We ran B3LYP-D4/C-PCM on the second transition state in the aqueous oxidation of the Si-B bond of SiH2(OH)-BH3⁻ (a cluster model of boron-doped silicon) by H2SO5 (3 further explicit waters, etchant at 1 mol/L, its parts already together, multistep oxidation; at this point: Si-O forms and H transfer) and found that its Si-B distance (bond to the leaving group) is 2.211 Å, its magnitude of the imaginary frequency is 468 cm-1, its Si-O distance (forming bond) is 2.045 Å and its angle between the forming bond and the bond to the leaving group is 79 degrees.